Calculations on Al2Ga3P4Sb (R3m) with SevenNet-0 (machine-learned potential) yield a modulus of rigidity (Hill average) of 25.49 GPa, a VRH Young's modulus of 68.02 GPa, an elastic modulus C11 of 108.2 GPa, an elastic modulus C12 of 51.50 GPa, an elastic modulus C13 of 45.47 GPa and an elastic modulus C33 of 114.6 GPa.
Calculations on B4PAsSb2 (Amm2) (at 1 GPa) with DFT (PBEsol) yield a modulus of rigidity (Hill average) of 107.0 GPa, a VRH Young's modulus of 251.8 GPa, a Poisson's ratio (Hill) of 0.177, a longitudinal wave velocity of the polycrystalline aggregate of 7.079 km s⁻¹ and a S-wave velocity of the polycrystalline material of 4.435 km s⁻¹.